GaAs grown at 700 °C with anion share 0.8, incorporating 50% GaSb and 10^20.3 cadmium atoms per cm³ by VASP (PBEsol with hybrid band edges) → log10 of the holes per cm³ 20.17, log10 of the solubility per cm³ 19.49, supersaturation 0.319 eV
ScNiGa4 (Cmcm) by r²SCAN → formation energy -0.49 eV/atom
Si: the Si(001) surface with 3 O and 3 H added, structure 5f0f78 by r²SCAN → energy from the start -0.48 eV
cubic Rb2HfTeO6 (Fm-3m) by r²SCAN → density 7.15 g/cm³, energy above competing phases 14 meV/atom, cohesive energy 4.91 eV/atom
tetragonal RaIr2Ge2 (I4/mmm) by r2SCAN+rVV10 → magnetic moment 0.00 μB/atom
CaScGe (I4/mmm), (001) surface by r²SCAN → surface energy 0.56 J/m2
cubic YAuBi (F-43m) by r2SCAN+rVV10 → formation energy -0.69 eV/atom
orthorhombic Zn3AsI3 (Cmc21) by r²SCAN → volume 31.2 Å³/atom
orthorhombic ScRuSi, (101) slab by r²SCAN → surface energy 1.53 J/m2
CuSbTe2 (P63mc), (10-12) surface by r2SCAN+rVV10 (remark: may be polar) → surface energy 0.37 J/m2
tetragonal Sr2MgNi2 (P4/mbm) by r²SCAN → largest atomic moment 0.31 μB, magnetisation 0.05 T, size of the spin polarisation at Fermi level 10 %, lead of parallel spins over the best other order 5 meV per magnetic atom
orthorhombic NaTh4Ni4 (Pmmn) by r2SCAN+rVV10 → largest atomic moment 0.09 μB, magnetisation 0.04 T, size of the spin polarisation at Fermi level 0.0 %, lead of parallel spins over the best other order 0.0 meV per magnetic atom
orthorhombic CaAl4 (Imma) by r²SCAN → density 2.49 g/cm³, energy above competing phases 62 meV/atom, cohesive energy 3.45 eV/atom, states at Fermi level 0.28 per eV per atom [lab value: CaAl4 (phase not stated): density 2.33 g/cm³ (X-ray density)]
Ge: the Ge(001) surface with 1 Cl, 1 Ge, 1 S and 2 H added, structure 7456bf by our DFT code (PBEsol) → energy from the start -0.19 eV
−1% strained H3C-Si-CH2-Si-H dimer structure by VASP (PBE, half hole) → Si 2p shift of the right atom 0.48 eV
cubic Ca2SbBr (Fm-3m) by r²SCAN → density 4.12 g/cm³